Q: What does r2SCAN meta-GGA give for Ca₂Ga₃Ir₄Mn (space group P4̄m2, #115)?
A: The Ca 3d contribution to N(EF) in states per eV per Ca atom is 0.12, the Mn 3d contribution to N(EF) in states per eV per Mn atom is 0.21, the Ir 5d contribution to N(EF) in states per eV per Ir atom is 0.41, the Ga 4s contribution to N(EF) in states per eV per Ga atom is 0.042 and the Ga 4p contribution to N(EF) in states per eV per Ga atom is 0.23.

Q: What does r2SCAN meta-GGA give for CaCu₂ (space group C2/m, #12)?
A: The Ca 3d contribution to N(EF) in states per eV per Ca atom is 0.45 and the Cu 3d contribution to N(EF) in states per eV per Cu atom is 0.079.